Calculated properties

* α-cristobalite SiO2(101) with 4.9 single silanols per nm², band of the Ru-C stretch of CH bonded to two C and Ru (one mode per cell) at the reacting site before the step O-Ru(C5H5)* + H2O → O-Ru(OH)* + CpH (earlier: RuCp2 binds at O-H and loses Cp as CpH), 1.6 nm² cell: r²SCAN+rVV10 (remark: less sure, as it couples to atoms that were held) relative weight of the specified vibration in the band 69 %